Simulation summary

Task: estimate the r²SCAN+rVV10 result for a surface Cu atom (bonded to 8 Cu, and to O of the adsorbate; 0.1 Å above the adsorbate-free surface's top heavy atom; one of 3 alike) beside intact adsorbed MoO2Cl2 on bare Cu(100) slab (adsorbed at an areal density of 0.99/nm²) (remark: at best metastable, as a reacted form is lower).
Answer: shortest Cu–Cu bond length 2.49 Å, Cu-Cu bond length (max) 2.61 Å and Cu–O(ads) bond length 2.09 Å